ZrNF (F-43m) (-1% uniaxial strain along [001]) was studied in DFT (PBEsol), where its lowest Γ-point phonon frequency excluding acoustic modes (imaginary reported as negative) equals 263.7 cm⁻¹ and its orientationally averaged electronic relative permittivity εr,∞ equals 6.826.